[r2SCAN + harmonic transition-state theory] an extra Ar atom in amorphous Ta2N, mean over cells, no tunneling (remark: not checked against measurements; the glass itself settled at a site, which makes this unsure; the chain of hops may not join up in DFT; mostly host atoms move at a saddle, so the prefactor is poor; a most stable site has a host atom moved to another place, and a lower one may have been missed; leaves out a cell with no converged saddle; for H in metallic glasses such barriers are mostly above the measured ones; a learned potential made the glass; may be off by several orders of magnitude): log10 of the diffusion coefficient in m²/s at 25 °C = -98.5, log10 of the diffusion coefficient in m²/s at 100 °C = -80.1, log10 of the diffusion coefficient in m²/s at 400 °C = -47.5
[DFT (r2SCAN)] orthorhombic MgZnO2 (Pmc2₁) doped with Mo at 3.12% of the Mg sites, i.e. 6.6×10²⁰ Mo per cm³, ordered alloy, periodic array of neutral dopants, at the undoped r2SCAN lattice, site symmetry 1, no spin-orbit coupling (remark: not checked against measurements; another form is close in energy, and other methods may prefer it; one dopant per cell can't show mixed charge states): number of free electrons per dopant atom = 1